First-principles data

r2SCAN+rVV10 gives Sc-substituted polar orthorhombic HfO2 with Sc on 12.5% of cation sites and 3.12% of the O sites vacant to compensate it (on a (001) polar-phase template at 0% epitaxial strain, in its own energetically favored orientation, one Hf28Sc4O62 quasirandom configuration) a mean Bader charge of Sc of 2.12 e, a mean Bader charge of Hf of 2.72 e and a mean Bader charge of O of -1.37 e.
r2SCAN+rVV10 predicts that antipolar o-Hf0.5Zr0.5O2 (Pbca) doped with 3.12 cat.% Sc and with H on 1.56% of the anion sites (fully relaxed, single Zr16Hf15ScO63H SQS) has a mean Bader charge of Sc of 2.11 e, a mean Bader charge of Hf of 2.73 e, a mean Bader charge of Zr of 2.69 e, a mean Bader charge of O of -1.35 e and a mean Bader charge of H of -0.65 e.